Simulation summary

Crystal  System  Method  Remark  Result
amorphous Zr61W39  -  r2SCAN meta-GGA  a learned potential made the glass; some cells are partly ordered  specific heat capacity in the harmonic approximation at 500 K 0.193 kJ/(kg K); specific heat capacity in the harmonic approximation at 600 K 0.194 kJ/(kg K)
amorphous Si$_{36.4}$B$_{5.4}$O$_{12.2}$N$_{45.9}$  -  r²SCAN+rVV10  a learned potential made the glass  mass per unit volume 2.915 g/cc; E 227.603 GPa; average cation CN 3.911; average bond distance 1.697 Å; ΔE$_f$ -1.369 eV atom⁻¹
amorphous Zr2Al2O7  Ce on Zr's site, mean over sites  HSE06 hybrid DFT  this method missed its lab check; a learned potential made the glass; only 2 of 6 sites gave a value  vertical transition level (+1 → 0) relative to the valence band maximum 2.23 eV; unrelaxed charge transition level, energy below E$_{CBM}$, +1 → 0 in the +1 geometry 3.07 eV
amorphous In62Ga38 oxide  -  r²SCAN+rVV10  a learned potential made the glass  volumetric mass density 6.37 g/cc